{"formula": "SrVF6", "sg": "P-1", "xc": "r²SCAN+U", "stiffness matrix element C44 [GPa]": 31.1, "stiffness matrix element C55 [GPa]": 32.3, "stiffness matrix element C66 [GPa]": 24.9, "stiffness matrix element C14 [GPa]": 3.4, "stiffness matrix element C15 [GPa]": -2.3, "stiffness matrix element C16 [GPa]": -1.7}
{"formula": "AuP2O6", "sg": "C2/c", "xc": "r2SCAN meta-GGA", "remark": "elastically unstable", "stiffness matrix element C44 [GPa]": 16.7, "stiffness matrix element C55 [GPa]": 18.9, "stiffness matrix element C66 [GPa]": 21.5, "stiffness matrix element C15 [GPa]": 17.5, "stiffness matrix element C25 [GPa]": 4.7, "stiffness matrix element C35 [GPa]": 10.8}
{"formula": "Sr3Y2Ge3O12", "sg": "Ia-3d", "xc": "r2SCAN meta-GGA", "stiffness matrix element C11 [GPa]": 213, "stiffness matrix element C12 [GPa]": 63.6, "stiffness matrix element C44 [GPa]": 46.8}
{"formula": "La₃Ag₂Au₄", "sg": "C2/m", "xc": "r2SCAN meta-GGA", "stiffness matrix element C44 [GPa]": 15.5, "stiffness matrix element C55 [GPa]": 22.0, "stiffness matrix element C66 [GPa]": 15.8, "stiffness matrix element C15 [GPa]": -14.3, "stiffness matrix element C25 [GPa]": -28.5, "stiffness matrix element C35 [GPa]": -14.2}
{"formula": "Mg2Ir2Zn", "sg": "Immm", "xc": "r2SCAN meta-GGA", "stiffness matrix element C44 [GPa]": 25.8, "stiffness matrix element C55 [GPa]": 38.2, "stiffness matrix element C66 [GPa]": 49.9}
{"formula": "Y₄BiSb₂Se", "sg": "P2/m", "xc": "r²SCAN+rVV10", "stiffness matrix element C11 [GPa]": 120, "stiffness matrix element C12 [GPa]": 34.3, "stiffness matrix element C13 [GPa]": 47.9, "stiffness matrix element C22 [GPa]": 121, "stiffness matrix element C23 [GPa]": 48.4, "stiffness matrix element C33 [GPa]": 107}
{"formula": "Ti₂CoIn", "sg": "C2/m", "xc": "r2SCAN meta-GGA", "stiffness matrix element C44 [GPa]": 41.6, "stiffness matrix element C55 [GPa]": 65.0, "stiffness matrix element C66 [GPa]": 48.9, "stiffness matrix element C15 [GPa]": 14.5, "stiffness matrix element C25 [GPa]": -6.9, "stiffness matrix element C35 [GPa]": -6.4}
{"formula": "Ca₂Rh₂Ga₃Sn", "sg": "Cm", "xc": "r2SCAN meta-GGA", "stiffness matrix element C46 [GPa]": 4.0}
{"formula": "La₄YSe₅", "sg": "I4/m", "xc": "r²SCAN+rVV10", "stiffness matrix element C16 [GPa]": 32.5}
{"formula": "LaNb7O12", "sg": "P21/c", "xc": "r2SCAN meta-GGA", "stiffness matrix element C44 [GPa]": 117, "stiffness matrix element C55 [GPa]": 96.1, "stiffness matrix element C66 [GPa]": 101, "stiffness matrix element C15 [GPa]": -3.5, "stiffness matrix element C25 [GPa]": 9.9, "stiffness matrix element C35 [GPa]": 3.6}
{"formula": "Sr₂PN₃", "sg": "Cmce", "xc": "r2SCAN meta-GGA", "stiffness matrix element C11 [GPa]": 286, "stiffness matrix element C12 [GPa]": 36.7, "stiffness matrix element C13 [GPa]": 58.7, "stiffness matrix element C22 [GPa]": 189, "stiffness matrix element C23 [GPa]": 63.1, "stiffness matrix element C33 [GPa]": 224}
{"formula": "LaAlGe₂", "sg": "P3̄m1", "xc": "r2SCAN meta-GGA", "stiffness matrix element C11 [GPa]": 101, "stiffness matrix element C12 [GPa]": 65.4, "stiffness matrix element C13 [GPa]": 46.0, "stiffness matrix element C33 [GPa]": 123, "stiffness matrix element C44 [GPa]": 47.2, "stiffness matrix element C14 [GPa]": 12.7}